Computed values

orthorhombic CoNi2Si6 [Immm] was studied in optB86b-vdW, where its density of states N(E) averaged over approximately EF ± 0.2 eV equals 0.151 states/eV per atom.

Ag3Al5 [Amm2] was studied in r²SCAN+D4, where its density of states N(E) averaged over approximately EF ± 0.2 eV equals 0.319 states/eV per atom.

hexagonal TaCo [P-6m2] was studied in DFT (PBEsol) (remark: doubtful), where its density of states N(E) averaged over approximately EF ± 0.2 eV equals 1.429 states/eV per atom.

Ru [Fm-3m] was studied in DFT (PBE), where its density of states N(E) averaged over approximately EF ± 0.2 eV equals 1.116 states/eV per atom, its average vF equals 6.628 10⁵ m/s, its G_VRH equals 185.6 GPa, its Hill-averaged Young's modulus equals 463.1 GPa, its second-order elastic constant C11 equals 469.8 GPa and its second-order elastic constant C12 equals 224.1 GPa. In the lab, Ru (hcp, P63/mmc) shows a shear modulus of 173 GPa (298 K, annealed) and a Young's modulus of 414 GPa (293 K, static).